Calculated properties

Within r²SCAN+rVV10 with HSE06 band edges, the Ru_i defect in Al4Sb3As (#215) (an ordered alloy) (remark: a lower state may be missing) is found to have a highest stable charge of 2 e.
The P_i defect in rhombohedral Bi2Se3 (#166) was studied in r²SCAN+rVV10 with HSE06 band edges (remark: a lower state may be missing; a charge may not be stable; a further charge may be stable; this method missed its lab check), where its highest stable charge equals 5 e.
The As_O defect in cubic SrTiO3 was studied in DD-RSH-CAM (remark: this method missed its lab check), where its highest stable charge equals 7 e.
The Ta_Pb defect in rock-salt PbSe (#225) was studied in r²SCAN+rVV10 with HSE06 band edges (remark: a further charge may be stable; this method missed its lab check), where its highest stable charge equals 3 e and its lowest stable charge equals 0.00 e.
The Ta_i defect in Zn4SeS3 (#215) (an ordered alloy) was studied in DD-RSH-CAM (remark: a lower state may be missing; a charge may not be stable; this method missed its lab check), where its highest stable charge equals 5 e.
Within DD-RSH-CAM, Hf on Zn's site in MgZn3Se4 (P-43m) (an ordered alloy) is found to have a highest stable charge of 2 e and a lowest stable charge of 0.00 e.
Si on Bi's site in rhombohedral Bi2Te3 (R-3m) was studied in DD-RSH-CAM (remark: a further charge may be stable; this method missed its lab check), where its highest stable charge equals 1 e and its lowest stable charge equals -1 e.
The Mn_i defect in Al8SbAs7 (#216) (an ordered alloy) was studied in HSE06 (remark: a lower state may be missing; a further charge may be stable; this method missed its lab check), where its highest stable charge equals 2 e and its lowest stable charge equals 0.00 e.
Within r²SCAN with HSE06 band edges, the Pd_Zr defect in HfZrO4 (#4) (an ordered alloy) (remark: the carriers may be the host's own; a charge may not be stable; a further charge may be stable) is found to have a highest stable charge of 3 e.
Within DD-RSH-CAM, Bi incorporated on the Al sublattice in monoclinic ordered Sc0.125Al0.875N (#8) (ordered compound, not a random alloy, Wyckoff site 2a, 4 × N at d_avg = 1.91 Å) (remark: a further charge may be stable) is found to have a highest stable charge of 2 e.
Within DD-RSH-CAM, the W_Al defect in InAl3P4 (#215) (an ordered alloy) (remark: a charge may not be stable) is found to have a highest stable charge of 2 e.
Within HSE06, Br on O's site in MgAl2O4 spinel (Fd-3m) (remark: a charge may not be stable; the carriers may be the host's own; a further charge may be stable; this method missed its lab check) is found to have a highest stable charge of 2 e.
Within DD-RSH-CAM, the Cu_i defect in alpha-MoO3 (#62) (remark: a lower state may be missing; a charge may not be stable; a further charge may be stable; this method missed its lab check) is found to have a highest stable charge of 3 e and a lowest stable charge of -1 e.
Within r²SCAN+rVV10 with HSE06 band edges, the Sn_Sb defect in stibnite Sb2S3 (#62) (on the 4c site with 5 S neighbours at a mean 2.70 Å) (remark: a further charge may be stable; this method missed its lab check) is found to have a highest stable charge of 1 e and a lowest stable charge of -1 e.
Zn on Al's site in Al2SbAs (P-4m2) (an ordered alloy) was studied in HSE06 (remark: a further charge may be stable; not checked against measurements), where its highest stable charge equals 0.00 e and its lowest stable charge equals -1 e.
The Si_Mg defect in Mg3CdTe4 (#215) (an ordered alloy) was studied in DD-RSH-CAM (remark: a further charge may be stable), where its highest stable charge equals 2 e.